Calculated properties

| Crystal | Case | Functional | Remark | Result |
|---|---|---|---|---|
| non-crystalline In–Ga–Zn oxide with [In]:[Ga]:[Zn] = 1:3:6 | Zn atom (bonded to 4 O; 3.88 Å from the defect) at interstitial H (charge +1; as a hydroxyl; nearest metals Ga at 2.2 Å, Zn at 2.3 Å, Zn at 2.3 Å, Zn at 2.7 Å and Zn at 2.8 Å) | r2SCAN | such values missed their lab check; a learned potential made the glass; includes a lasting rearrangement of the glass | quadrupole coupling C_Q of ⁶⁷Zn 39.3 MHz; field-gradient asymmetry η 0.48 |
| amorphous oxide of Ga and Zn in the atomic ratio 1:2 | Zn atom (bonded to 3 O; to 4 O without the defect; 2.84 Å from the defect) at interstitial H (charge -1; as a hydroxyl; nearest metals Zn at 2.5 Å, Zn at 2.6 Å, Ga at 2.7 Å, Zn at 2.7 Å and Ga at 2.7 Å) | LAK on r2SCAN geometries | such values missed their lab check; a learned potential made the glass; metals trap two of the electrons, and in HSE06 such forms are almost never as stable as charge +1; includes a lasting rearrangement of the glass | quadrupole coupling C_Q of ⁶⁷Zn 49.5 MHz |
| amorphous oxide of In and Zn in the atomic ratio 1:5 | Zn atom (bonded to 4 O; 3.53 Å from the defect) at interstitial H (charge -1; as a hydroxyl; nearest metals Zn at 2.3 Å, Zn at 2.3 Å, Zn at 2.5 Å, Zn at 2.5 Å and In at 2.6 Å) | HSE06 on r2SCAN geometries | such values missed their lab check; a learned potential made the glass; it may ionize in a larger cell; metals trap two of the electrons, and in HSE06 such forms are almost never as stable as charge +1 | quadrupole coupling C_Q of ⁶⁷Zn 33.4 MHz |
| amorphous Ga-Zn oxide (Ga:Zn = 2:1) | Zn atom (bonded to 4 O; 3.49 Å from the defect) at an O vacancy (charge 0; the missing O was bonded to 2 Ga and 1 Zn; nearest metals Ga at 1.5 Å, Ga at 1.5 Å, Zn at 2.3 Å, Ga at 2.9 Å and Ga at 3.3 Å) | LAK on r2SCAN geometries | such values missed their lab check; a learned potential made the glass | quadrupole coupling C_Q of ⁶⁷Zn -19.4 MHz |